| crystal | space group | case | functional | remark | electron band mass [m₀] | measured |
|---|---|---|---|---|---|---|
| HfZr3S8 | C2/c | - | PBEsol | - | 0.71 | - |
| ZnAl₂O₄ spinel | Fd-3m | +1.2% biaxial strain in the (001) plane | PBEsol | - | 0.34 | - |
| CuScO₂ | P6₃/mmc | on the lattice of CuInO2 | PBE | - | 0.68 | - |
| AgNbWO6 | R3 | - | PBE | - | 0.93 | - |
| Ga2InN3 | P-3m1 | - | PBE | doubtful: the gap is so narrow that the bands may be inverted | 0.21 | - |
| SnCdO₂ | P4mm | at 4.5 GPa | PBE | doubtful: the gap is so narrow that the bands may be inverted | 0.35 | - |
| Ge₂HfTiO₆ | Amm2 | - | LDA+U | - | 0.52 | - |
| HfSiC₂ | R3m | -1.5% biaxial strain in the (0001) plane | PBEsol | - | 0.84 | - |
| BeMg3O4 | P3m1 | - | PBEsol | - | 0.38 | - |
| Sn₂SbVO₆ | Amm2 | - | rev-vdW-DF2 | doubtful | 0.41 | - |
| ScGaAl₂N₄ | Pm | +1.6% biaxial strain in the (001) plane | mBJ | - | 0.36 | - |
| YSc₂InN₄ | R-3m | -3.6% uniaxial strain along [0001], other dimensions held | optB88-vdW | - | 0.41 | - |
| In5AlP6 | P-4m2 | +2.4% uniaxial strain along [001] | WC | - | 0.06 | - |
| InGa₃Al₂N₆ | Cm | +2% uniaxial strain along [010], other dimensions held | rSCAN | - | 0.21 | - |
| rutile (TiO₂) | - | - | GFN1-xTB (tight binding) | - | 1.16 | TiO2 (anatase, I41/amd): electron mass = 1 m_e (smallest effective mass, slightly oxygen-deficient) |
| Sn₃Si₅ | C2/c | on the lattice of Ge3Si5 | PW91 | doubtful: the gap is so narrow that the bands may be inverted | 0.22 | - |
| SnSiO₄ | P2₁ | +1.5% uniaxial strain along [001] | r2SCAN | - | 0.58 | - |
| PbSi₅N₈ | I-4 | - | PBEsol | - | 0.51 | - |
| YCoO₃ | R3c | - | revPBE | doubtful: the gap is so narrow that the bands may be inverted | 3.88 | - |
| Cd5S4Se | Cm | - | WC | - | 0.10 | - |
| Si2GeN4 | P21/m | +2.4% biaxial strain in the (100) plane | PBEsol | - | 0.41 | - |
| CdTe | - | - | PBE | - | 0.05 | electron mass = 0.1 m_e (zincblende) |
| cuprite Cu₂O | - | +2.4% biaxial strain in the (001) plane | r2SCAN | - | 0.91 | unstrained Cu2O (cuprite, Pn-3m): electron mass = 0.99 m_e (polaron mass, uncorrected) |
| CdMg₅S₃Te₃ | P3m1 | - | LDA | - | 0.18 | - |